Relaxed structures from a DFT study of Se on P's site at the In core of the 90° Shockley partial in InP (F-43m)

They can include metastable forms and reference structures, such as a clean host or a free molecule. Learned potentials proposed many of the starting structures, and made any amorphous part.

The defect in the dipole's cell (In288P287Se, net moment 1 μB), relaxed in r2SCAN:
576
Lattice="20.4103 -20.5032 0.021 22.9027 20.5032 -0.0398 0 0 16.707" pbc="T T T"
In 23.607 -16.657 0.013
In 18.695 -13.241 0.01
P 11.415 -10.668 0.023
P 21.135 -7.265 0.002
P 28.301 -7.264 -0.001
In 8.947 -6.378 0.016
In 23.544 -6.4 -0.001
In 30.701 -6.428 0.017
P 30.776 -3.869 0.002
P 37.689 -3.927 -0.002
P 8.842 -3.82 0.014
P 23.692 -3.84 -0.006
In 3.962 -2.983 0.009
In 18.933 -2.991 -0.004
In 1.111 0.425 0.011
In 8.175 0.39 0.04
P 36.876 2.934 -0.005
P 22.074 2.988 -0.012
In 39.286 3.848 -0.024
In 17.402 3.903 -0.009
In 24.494 3.864 -0.015
P 17.443 6.443 0.002
P 24.601 6.419 -0.008
P 31.882 6.36 0.035
In 34.305 7.248 -0.006
In 19.839 7.284 -0.006
In 27.023 7.263 -0.002
P 12.649 9.794 -0.016
P 19.841 9.832 0.001
P 27.052 9.825 -0.007
In 15.046 10.633 0.026
In 22.239 10.693 -0.01
In 29.472 10.681 0.006
P 22.182 13.248 -0.015
P 29.437 13.245 -0.015
In 17.39 14.032 -0.007
In 24.586 14.102 -0.02
P 24.455 16.658 -0.034
In 19.634 17.495 -0.028
P 3.536 -0.444 0.074
In 31.873 3.776 0.103
P 15.005 13.176 0.079
In 14.627 0.597 0.18
In 33.177 -3.069 0.265
P 33.927 -0.615 0.878
In 12.141 0.439 1.406
P 36.004 -0.618 1.767
P 12.75 -3.717 1.924
In 12.671 -6.302 2.028
P 30.04 -0.495 1.997
In 25.387 0.444 1.991
Se 11.411 3.048 2.029
In 6.737 3.916 2.037
In 9.043 7.296 2.028
P 17.621 -17.509 2.096
In 20.028 -16.65 2.1
P 19.91 -14.095 2.096
P 27.071 -14.049 2.07
In 15.026 -13.27 2.101
In 22.312 -13.24 2.094
P 15.035 -10.688 2.094
P 22.283 -10.684 2.089
P 29.448 -10.672 2.076
In 31.86 -9.891 2.085
In 10.214 -9.766 2.116
In 17.461 -9.828 2.096
In 24.68 -9.819 2.089
P 31.846 -7.358 2.088
P 17.516 -7.26 2.099
P 24.719 -7.266 2.086
P 10.23 -7.176 2.103
In 19.943 -6.409 2.092
In 27.119 -6.418 2.083
P 27.225 -3.863 2.073
P 5.22 -3.819 2.109
P 20.099 -3.847 2.096
In 36.516 -3.126 2.103
In 22.524 -2.97 2.079
In 29.622 -3.033 2.086
In 7.642 -2.925 2.145
In 15.283 -2.942 2.055
P 15.924 -0.451 2.122
P 22.944 -0.43 2.059
In 4.777 0.428 2.137
In 18.299 0.421 2.11
In 40.847 0.444 2.05
P 4.389 2.976 2.076
P 18.511 2.98 2.083
P 25.71 2.991 2.061
In 35.543 3.713 2.084
In 28.169 3.821 2.068
In 20.908 3.855 2.082
In 13.924 3.975 2.062
P 35.506 6.316 2.069
P 21.007 6.41 2.084
P 28.244 6.391 2.079
P 13.836 6.49 2.082
In 30.679 7.238 2.128
In 16.257 7.273 2.092
In 23.41 7.28 2.083
P 16.245 9.811 2.112
P 23.437 9.838 2.081
P 30.705 9.822 2.095
In 18.639 10.666 2.091
In 25.848 10.696 2.081
P 18.583 13.215 2.091
P 25.81 13.257 2.073
In 20.97 14.086 2.076
In 28.226 14.123 2.078
P 20.836 16.639 2.06
In 23.222 17.508 2.052
P 22.844 20.055 2.052
In 34.228 -6.53 2.213
P 33.034 2.879 2.239
P 7.234 -0.381 2.258
P 34.166 -3.998 2.385
In 32.359 0.4 2.636
P 12.317 -0.418 3.849
In 28.832 0.425 4.036
In 37.102 0.42 3.993
P 13.859 -7.183 4.149
In 11.635 -2.896 4.085
P 26.443 -0.44 4.13
P 39.585 -0.44 4.077
P 14.932 2.958 4.144
P 7.854 3.097 4.145
In 39.283 3.836 4.138
P 10.255 6.534 4.126
P 24.436 16.646 4.145
In 19.641 17.527 4.139
P 21.225 -17.521 4.186
In 23.619 -16.659 4.188
P 16.275 -14.105 4.183
P 23.502 -14.106 4.183
In 18.692 -13.249 4.182
In 25.89 -13.243 4.182
P 11.419 -10.68 4.195
P 18.675 -10.688 4.179
P 25.852 -10.695 4.176
In 28.246 -9.864 4.17
In 13.831 -9.771 4.172
In 21.087 -9.833 4.178
P 21.139 -7.274 4.175
P 28.249 -7.327 4.172
In 30.662 -6.584 4.182
In 16.31 -6.371 4.182
In 23.543 -6.403 4.172
In 9.028 -6.243 4.195
P 30.642 -4.066 4.158
P 37.704 -3.901 4.204
P 16.431 -3.805 4.189
P 23.686 -3.848 4.166
P 9.062 -3.633 4.201
In 3.935 -2.994 4.188
In 18.901 -2.972 4.178
In 26.092 -2.985 4.16
P 3.537 -0.449 4.179
P 19.366 -0.44 4.239
In 1.13 0.43 4.158
In 14.722 0.379 4.194
In 21.797 0.435 4.178
P 29.359 2.946 4.179
P 22.089 2.986 4.164
P 36.851 2.968 4.156
In 17.33 3.834 4.168
In 24.51 3.856 4.153
P 17.41 6.39 4.179
P 24.618 6.418 4.163
P 31.878 6.352 4.238
In 34.309 7.233 4.163
In 12.669 7.307 4.183
In 19.809 7.252 4.171
In 27.039 7.279 4.164
P 12.644 9.837 4.173
P 19.828 9.806 4.175
P 27.08 9.849 4.164
In 15.056 10.624 4.209
In 22.225 10.678 4.17
In 29.502 10.731 4.174
P 22.173 13.234 4.164
P 29.508 13.314 4.16
In 17.394 14.051 4.186
In 24.575 14.091 4.159
In 31.857 3.768 4.323
In 10.177 4.031 4.278
P 15.026 13.158 4.257
In 8.348 0.575 4.386
In 32.932 -3.113 4.465
P 32.25 -0.634 5.107
In 10.827 0.583 5.646
P 30.171 -0.633 5.949
P 36.129 -0.494 6.143
In 29.583 -3.124 6.233
In 40.828 0.43 6.162
In 25.359 0.458 6.246
P 11.445 3.025 6.197
In 20.897 3.84 6.248
In 13.83 3.877 6.237
In 28.135 3.853 6.242
P 13.842 6.423 6.246
In 9.052 7.304 6.245
In 23.407 7.266 6.25
P 25.802 13.24 6.244
In 28.215 14.102 6.242
P 20.835 16.651 6.231
In 23.222 17.521 6.233
P 22.86 20.071 6.206
P 17.601 -17.519 6.269
In 20.014 -16.663 6.274
P 19.9 -14.105 6.274
P 27.08 -14.065 6.278
In 22.305 -13.251 6.273
In 15.068 -13.226 6.271
P 15.051 -10.657 6.257
P 22.276 -10.693 6.269
P 29.448 -10.663 6.265
In 31.856 -9.867 6.29
In 10.216 -9.77 6.282
In 17.476 -9.818 6.265
In 24.672 -9.827 6.263
P 17.528 -7.257 6.256
P 24.706 -7.276 6.263
P 31.846 -7.333 6.294
P 10.23 -7.18 6.279
In 19.952 -6.408 6.262
In 27.108 -6.448 6.264
In 12.669 -6.303 6.261
P 20.105 -3.852 6.255
P 27.189 -3.897 6.26
P 5.199 -3.847 6.265
P 12.74 -3.715 6.264
In 22.529 -2.979 6.257
In 36.504 -3.038 6.274
In 7.608 -2.927 6.268
In 15.248 -2.921 6.301
P 6.987 -0.436 6.32
P 22.952 -0.441 6.262
In 4.616 0.42 6.303
In 18.124 0.427 6.308
P 4.372 2.979 6.263
P 18.488 2.972 6.258
P 25.692 3.003 6.252
In 35.634 3.839 6.28
In 6.737 3.888 6.275
P 21.001 6.4 6.257
P 28.234 6.415 6.26
P 35.554 6.403 6.255
In 16.242 7.253 6.273
In 30.667 7.264 6.303
P 16.244 9.798 6.294
P 23.434 9.826 6.255
P 30.7 9.84 6.269
In 18.638 10.653 6.264
In 25.846 10.68 6.252
P 18.592 13.202 6.264
In 20.972 14.095 6.25
In 34.238 -6.519 6.36
P 15.661 -0.382 6.417
P 33.216 2.937 6.419
P 34.187 -3.983 6.467
In 33.827 0.451 6.815
P 10.574 -0.439 8.021
In 29.124 0.431 8.181
In 37.354 0.397 8.187
P 13.892 -7.231 8.325
In 16.333 -6.401 8.349
P 16.484 -3.845 8.345
P 23.692 -3.841 8.349
In 18.93 -2.991 8.349
In 26.1 -2.96 8.341
In 11.268 -2.911 8.256
P 19.365 -0.456 8.344
P 39.747 -0.453 8.291
P 26.634 -0.434 8.262
In 21.769 0.439 8.329
P 36.876 2.935 8.349
P 7.933 2.98 8.328
P 22.074 2.988 8.341
P 29.392 2.974 8.307
P 15.007 3.104 8.337
In 39.287 3.848 8.33
In 10.289 3.896 8.296
In 17.384 3.903 8.349
In 24.494 3.864 8.338
P 10.256 6.441 8.306
P 24.601 6.419 8.345
In 34.305 7.249 8.347
In 12.656 7.259 8.333
In 19.839 7.285 8.348
P 12.65 9.795 8.339
P 27.053 9.826 8.347
In 22.24 10.694 8.343
P 22.183 13.249 8.339
P 29.439 13.247 8.339
In 17.391 14.033 8.348
In 24.587 14.103 8.334
P 24.456 16.658 8.319
In 19.634 17.496 8.325
P 21.216 -17.522 8.364
In 23.608 -16.658 8.37
P 16.277 -14.093 8.364
P 23.509 -14.099 8.361
In 18.695 -13.241 8.364
In 25.888 -13.2 8.353
P 11.415 -10.668 8.376
P 18.673 -10.679 8.359
P 25.871 -10.653 8.352
In 13.84 -9.803 8.352
In 21.086 -9.826 8.358
In 28.272 -9.812 8.353
P 21.136 -7.266 8.356
P 28.301 -7.263 8.355
In 8.949 -6.371 8.37
In 23.545 -6.4 8.354
In 30.702 -6.427 8.372
P 30.777 -3.868 8.356
P 37.689 -3.926 8.351
P 8.85 -3.813 8.369
In 3.962 -2.983 8.364
P 3.537 -0.444 8.428
In 1.112 0.426 8.365
In 8.185 0.402 8.389
P 17.446 6.444 8.358
P 31.882 6.36 8.388
In 27.023 7.264 8.351
P 19.843 9.833 8.355
In 15.045 10.633 8.382
In 29.473 10.683 8.36
P 15.006 13.176 8.433
In 14.547 0.59 8.546
In 31.873 3.776 8.456
In 33.177 -3.069 8.619
P 33.927 -0.615 9.232
In 12.058 0.586 9.809
P 36.004 -0.618 10.121
P 12.752 -3.722 10.276
In 25.387 0.444 10.344
P 17.621 -17.509 10.45
P 19.911 -14.096 10.449
P 27.083 -14.061 10.424
In 22.314 -13.242 10.448
P 15.034 -10.688 10.446
P 22.284 -10.685 10.443
P 29.45 -10.68 10.432
In 31.859 -9.891 10.44
In 17.46 -9.828 10.449
In 24.681 -9.821 10.444
P 31.846 -7.358 10.442
P 24.72 -7.268 10.44
In 19.942 -6.408 10.445
In 27.119 -6.418 10.439
In 12.67 -6.303 10.381
P 27.225 -3.863 10.428
P 20.098 -3.848 10.449
In 22.523 -2.97 10.432
In 29.623 -3.033 10.44
In 15.278 -2.933 10.409
P 30.041 -0.495 10.351
P 22.944 -0.43 10.411
In 40.848 0.444 10.404
P 4.392 2.975 10.429
P 11.432 3.03 10.372
P 18.511 2.979 10.434
P 25.709 2.991 10.414
In 35.543 3.713 10.438
In 28.168 3.821 10.422
In 6.75 3.897 10.39
In 13.791 3.944 10.4
In 20.905 3.854 10.434
P 35.506 6.316 10.423
P 21.008 6.41 10.437
P 28.244 6.391 10.433
P 13.845 6.475 10.434
In 9.062 7.284 10.388
In 16.251 7.268 10.445
In 23.41 7.28 10.436
P 23.437 9.839 10.435
P 30.704 9.822 10.448
In 18.638 10.667 10.444
In 25.849 10.696 10.434
P 18.584 13.216 10.445
P 25.811 13.258 10.426
In 20.97 14.087 10.429
In 28.227 14.124 10.431
P 20.837 16.64 10.413
In 23.222 17.509 10.406
P 22.845 20.055 10.406
In 20.029 -16.65 10.454
In 15.026 -13.27 10.454
In 10.213 -9.766 10.469
P 17.516 -7.26 10.452
P 10.23 -7.177 10.456
P 5.222 -3.818 10.463
In 36.516 -3.126 10.457
In 7.644 -2.921 10.496
P 15.908 -0.444 10.465
In 4.783 0.429 10.489
In 18.282 0.423 10.457
In 30.678 7.238 10.481
P 16.247 9.809 10.465
In 34.228 -6.53 10.567
P 7.238 -0.38 10.606
P 33.034 2.879 10.592
P 34.167 -3.998 10.739
In 32.359 0.399 10.99
P 12.324 -0.428 12.199
In 37.102 0.42 12.347
In 11.64 -2.896 12.434
P 39.585 -0.44 12.43
In 28.832 0.425 12.389
P 21.226 -17.521 12.54
In 23.622 -16.661 12.54
P 16.274 -14.105 12.536
P 23.505 -14.107 12.536
In 18.692 -13.249 12.535
In 25.896 -13.249 12.527
P 11.419 -10.681 12.548
P 18.675 -10.689 12.532
P 25.853 -10.699 12.529
In 28.248 -9.868 12.522
In 13.831 -9.773 12.525
In 21.087 -9.833 12.531
P 21.139 -7.274 12.528
P 28.249 -7.33 12.527
P 13.859 -7.187 12.502
In 30.662 -6.585 12.536
In 16.309 -6.371 12.534
In 23.543 -6.403 12.524
In 9.028 -6.242 12.547
P 30.642 -4.066 12.513
P 16.43 -3.806 12.54
P 23.685 -3.848 12.519
In 3.935 -2.994 12.539
In 18.899 -2.972 12.53
In 26.091 -2.984 12.513
P 3.54 -0.449 12.532
P 26.443 -0.439 12.483
In 1.133 0.43 12.512
In 14.717 0.398 12.538
In 21.795 0.435 12.528
P 29.358 2.946 12.533
P 14.93 2.97 12.47
P 22.089 2.986 12.517
P 36.851 2.968 12.509
P 7.876 3.105 12.501
In 17.32 3.833 12.512
In 39.284 3.836 12.491
In 10.265 3.936 12.459
In 24.51 3.856 12.506
P 17.413 6.389 12.53
P 24.618 6.418 12.517
P 10.26 6.477 12.477
In 34.308 7.232 12.517
In 12.654 7.297 12.515
In 19.81 7.252 12.523
In 27.039 7.279 12.517
P 12.643 9.831 12.525
P 19.829 9.806 12.528
P 27.08 9.849 12.517
In 22.225 10.678 12.523
In 29.502 10.73 12.527
P 22.173 13.234 12.517
P 29.508 13.313 12.513
In 17.393 14.05 12.539
In 24.575 14.092 12.512
P 24.436 16.646 12.499
In 19.64 17.526 12.492
P 37.704 -3.902 12.557
P 9.065 -3.634 12.553
P 19.365 -0.44 12.582
P 31.878 6.351 12.591
In 15.053 10.62 12.56
P 15.026 13.155 12.61
In 8.344 0.585 12.735
In 31.857 3.768 12.676
In 32.932 -3.114 12.818
P 32.25 -0.635 13.461
In 10.833 0.566 13.983
P 30.171 -0.633 14.302
P 36.129 -0.495 14.496
In 40.828 0.43 14.515
P 11.452 3.014 14.518
P 17.601 -17.519 14.623
In 20.015 -16.663 14.626
P 19.9 -14.105 14.627
P 27.081 -14.066 14.632
In 22.304 -13.251 14.624
In 15.068 -13.226 14.624
P 15.05 -10.657 14.611
P 22.275 -10.693 14.622
P 29.45 -10.676 14.615
In 31.855 -9.87 14.637
In 10.216 -9.772 14.635
In 17.476 -9.818 14.618
In 24.671 -9.828 14.612
P 17.528 -7.257 14.609
P 24.705 -7.276 14.616
P 31.845 -7.335 14.648
P 10.229 -7.183 14.632
In 19.952 -6.408 14.615
In 27.108 -6.448 14.616
In 12.669 -6.311 14.614
P 20.105 -3.852 14.607
P 27.188 -3.897 14.613
P 5.198 -3.848 14.618
P 12.741 -3.723 14.616
In 29.583 -3.124 14.587
In 22.529 -2.979 14.61
In 36.503 -3.039 14.627
In 7.607 -2.93 14.615
P 22.951 -0.441 14.613
In 25.359 0.459 14.599
P 4.374 2.978 14.617
P 18.489 2.973 14.604
P 25.691 3.003 14.605
In 20.899 3.841 14.601
In 35.634 3.839 14.633
In 6.738 3.888 14.607
In 13.829 3.878 14.557
In 28.135 3.853 14.595
P 13.841 6.424 14.585
P 21.001 6.4 14.61
P 28.234 6.414 14.613
P 35.554 6.403 14.609
In 9.059 7.287 14.567
In 16.242 7.253 14.618
In 23.408 7.266 14.603
P 16.244 9.797 14.646
P 23.434 9.826 14.608
P 30.7 9.839 14.622
In 18.638 10.653 14.616
In 25.846 10.68 14.605
P 18.592 13.201 14.617
P 25.801 13.24 14.598
In 20.971 14.095 14.603
In 28.215 14.101 14.594
P 20.835 16.651 14.585
In 23.222 17.521 14.586
P 22.86 20.071 14.559
In 34.237 -6.521 14.712
In 15.248 -2.927 14.652
P 6.988 -0.438 14.672
In 4.617 0.419 14.656
In 18.138 0.427 14.654
In 30.666 7.263 14.656
P 34.187 -3.984 14.821
P 15.676 -0.387 14.752
P 33.216 2.937 14.772
In 33.827 0.45 15.168
P 10.56 -0.453 16.363
In 29.123 0.431 16.534
In 37.353 0.396 16.541
In 10.216 3.938 16.502
In 11.26 -2.935 16.6
P 39.747 -0.453 16.644
P 26.633 -0.434 16.615
P 21.216 -17.523 16.718
P 16.277 -14.093 16.718
P 23.506 -14.099 16.713
In 25.882 -13.195 16.697
P 18.673 -10.679 16.712
P 25.87 -10.65 16.704
In 13.84 -9.804 16.707
In 21.086 -9.825 16.71
In 28.272 -9.813 16.698
P 13.893 -7.231 16.681
In 16.334 -6.403 16.703
P 16.486 -3.847 16.697
In 26.1 -2.96 16.694
P 19.368 -0.456 16.697
In 21.773 0.439 16.682
P 7.912 2.971 16.687
P 29.392 2.974 16.661
P 15.01 3.109 16.67
P 10.258 6.458 16.661
In 12.665 7.26 16.667
